According to optB88-vdW//rev-vdW-DF2, Ti(NH)F$_{4}$* → Ti(HF)NF$_{3}$* on N/Ti-terminated TiN(100) (remark: the same calculation in rev-vdW-DF2 missed its lab check) has an activation energy (E$_{a}$) relative to the adsorbed reactant state of 1.88 eV.
At the RPBE//rev-vdW-DF2 level, the dissociation of adsorbed MoO$_{2}$ into adsorbed MoO and O on Mo(110) (remark: the saddle has no imaginary mode on a rigid slab; an earlier saddle may be higher) shows an activation energy (E$_{a}$) relative to the adsorbed reactant state of 0.07 eV.
According to rev-vdW-DF2, the reaction CH2CH* → CH2* + CH* on Si-terminated NiSi2(111) (remark: this method missed its lab check) has an activation energy (E$_{a}$) relative to the adsorbed reactant state of 1.99 eV.
At the RPBE//rev-vdW-DF2 level, the dissociation of adsorbed NH$_{2}$NH into adsorbed NH$_{2}$N and H on Ru(10-15) shows an activation energy (E$_{a}$) relative to the adsorbed reactant state of 1.08 eV.
According to optB88-vdW//rev-vdW-DF2, the reaction AlF2* → AlF* + F* on Al-terminated Al3Ti(110) (remark: the same calculation in rev-vdW-DF2 missed its lab check) has an activation energy (E$_{a}$) relative to the adsorbed reactant state of 0.60 eV.
According to RPBE//rev-vdW-DF2, the reaction cyclo[CCCH2CH2CHCHCH2CH]* → cyclo[CCCH2CHCHCHCH2CH]* + H* on Rh(211) has an activation energy (E$_{a}$) relative to the adsorbed reactant state of 0.76 eV.
According to optB88-vdW//rev-vdW-DF2, the surface reaction Ir(cyclo[C(CHCH$_{3}$)CHCHCHCH])(ads) → Ir(ads) + cyclo[C(CHCH$_{3}$)CHCHCHCH](ads) on IrAl(110) (Al/Ir termination) (remark: the same calculation in rev-vdW-DF2 missed its lab check; a much lower path may exist) has an activation energy (E$_{a}$) relative to the adsorbed reactant state of 1.29 eV.
According to r2SCAN+rVV10//rev-vdW-DF2, splitting of chemisorbed BBB into adsorbed B2 and a boron adatom on Si-terminated CoSi$_{2}$(111) (remark: the same calculation in rev-vdW-DF2 missed its lab check; a pose that displaces a surface atom is lower; the saddle has no imaginary mode on a rigid slab; the surface itself rearranges; a lower path, on which other bonds change too, may exist) has an activation energy (E$_{a}$) relative to the adsorbed reactant state of 0.76 eV.
At the r2SCAN+rVV10//rev-vdW-DF2 level, splitting of cyclo[CH(SiH$_{2}$)CHCHCHCH]* into cyclopentadienyl* and SiH$_{2}$* on CsCl-type RuSi(110) with mixed Ru/Si termination (remark: the same calculation in rev-vdW-DF2 missed its lab check) shows an activation energy (E$_{a}$) relative to the adsorbed reactant state of 0.88 eV.
According to r2SCAN+rVV10//rev-vdW-DF2, the dissociation of adsorbed CHC(C)OH into adsorbed CHC(C)O and H on Ir(211) (remark: the same calculation in rev-vdW-DF2 missed its lab check) has an activation energy (E$_{a}$) relative to the adsorbed reactant state of 0.78 eV.
According to rev-vdW-DF2, SiCl$_{2}$I(ads) → SiCl$_{2}$(ads) + I(ads) on Si-terminated tetragonal MoSi$_{2}$(112) (remark: this method missed its lab check) has an activation energy (E$_{a}$) relative to the adsorbed reactant state of 0.12 eV.
According to rev-vdW-DF2, the dissociation of adsorbed CH$_{3}$CNCH$_{3}$ into adsorbed CH$_{3}$NCCH$_{2}$ and H on Cu(111) (remark: this method missed its lab check) has an activation energy (E$_{a}$) relative to the adsorbed reactant state of 1.50 eV.
According to r2SCAN+rVV10//rev-vdW-DF2, the reaction cyclo[C(CH)CCHCHCH]* → cyclo[CCCHCHCH]* + CH* on Al/Sc-terminated Al3Sc(111) (remark: the same calculation in rev-vdW-DF2 missed its lab check) has an activation energy (E$_{a}$) relative to the adsorbed reactant state of 1.21 eV.
According to r2SCAN+rVV10//rev-vdW-DF2, the fragmentation of adsorbed Ta(C$_{2}$H$_{4}$)I$_{4}$ into TaI$_{4}$ and C$_{2}$H$_{4}$ adspecies on Al-terminated Al$_{3}$Ta(110) (remark: the same calculation in rev-vdW-DF2 missed its lab check) has an activation energy (E$_{a}$) relative to the adsorbed reactant state of 0.41 eV.
According to optB88-vdW//rev-vdW-DF2, the dissociation of adsorbed CHNC into adsorbed CNC and H on Co(0001) (remark: the same calculation in rev-vdW-DF2 missed its lab check) has an activation energy (E$_{a}$) relative to the adsorbed reactant state of 0.70 eV.
At the optB88-vdW//rev-vdW-DF2 level, the reaction Cu(CH3N(CH3)CH2CH(CH2)O)(dmap)* → Cu(dmap)* + CH3N(CH3)CH2CH(CH2)O* on Al-terminated θ-CuAl2(001) (dmap: 1-dimethylamino-2-propoxide) (remark: the same calculation in rev-vdW-DF2 missed its lab check; a bond is so stretched that an adsorbate may be little more than its pieces; the barrier may be too low, as DFT didn't follow the whole path) shows an activation energy (E$_{a}$) relative to the adsorbed reactant state of 0.05 eV.
According to r2SCAN+rVV10//rev-vdW-DF2, the TaN(10-11) surface reaction CH$_{3}$C(CH$_{2}$)CH$_{2}$* → CH$_{3}$C(CH)CH$_{2}$* + H* (ε phase, N-terminated slab) (remark: the same calculation in rev-vdW-DF2 missed its lab check) has an activation energy (E$_{a}$) relative to the adsorbed reactant state of 0.86 eV.
At the rev-vdW-DF2 level, the surface reaction Mo(NH$_{2}$)Br$_{3}$(ads) → Mo(NH)Br$_{3}$(ads) + H(ads) on the Mo/N-terminated (001) plane of β-Mo$_{2}$N (remark: this method missed its lab check) shows an activation energy (E$_{a}$) relative to the adsorbed reactant state of 1.25 eV.
At the r2SCAN+rVV10//rev-vdW-DF2 level, the reaction HBr* → Br* + H* on Si-terminated C54-TiSi2(111) precovered with 18.4 Si per nm² (1.36 nm² cell) (remark: the same calculation in rev-vdW-DF2 missed its lab check on clean surfaces' barriers; the surface itself rearranges; the layer rearranges into a lower form than its reference; an adsorbed state may be short-lived; the layer is metastable; a lower path, on which other bonds change too, may exist) shows an activation energy (E$_{a}$) relative to the adsorbed reactant state of 0.43 eV and an E$_{TS}$ − E(separately adsorbed products) of 2.38 eV.
At the RPBE//rev-vdW-DF2 level, the reaction SiH3OC(CH3)(CHC(CH3)(O))* → SiH2OC(CH3)(CHC(CH3)(O))* + H* on Sc/Si-terminated ScSi(010) (axes c < a < b) (remark: the program warned about an electronic state; a lower, chelated state may have been missed; it probably has a faster way to split) shows an activation energy (E$_{a}$) relative to the adsorbed reactant state of 0.50 eV.
According to optB88-vdW//rev-vdW-DF2, RuHCl3* → RuCl3* + H* on the Al-terminated RuAl(100) surface (remark: the same calculation in rev-vdW-DF2 missed its lab check) has an activation energy (E$_{a}$) relative to the adsorbed reactant state of 1.31 eV.
According to r2SCAN+rVV10//rev-vdW-DF2, the CH$_{3}$OH* fragmentation step giving CH$_{3}$* + OH* on a CoSi(100) slab with an Co/Si mixed termination (remark: the same calculation in rev-vdW-DF2 missed its lab check; the energy of spin polarization is rev-vdW-DF2's; the slab's lower magnetic state isn't used) has an activation energy (E$_{a}$) relative to the adsorbed reactant state of 1.62 eV and a TS energy vs. gas-phase reactant of 0.62 eV.
At the optB88-vdW//rev-vdW-DF2 level, the decomposition of chemisorbed or physisorbed CCN to surface-bound C2 and N on Al/Co-terminated CoAl(110) (remark: the same calculation in rev-vdW-DF2 missed its lab check) shows an activation energy (E$_{a}$) relative to the adsorbed reactant state of 1.48 eV.
According to RPBE//rev-vdW-DF2, the decomposition of chemisorbed or physisorbed HfHCl to surface-bound HfCl and H on Hf/N-terminated HfN(100) has an activation energy (E$_{a}$) relative to the adsorbed reactant state of 1.36 eV.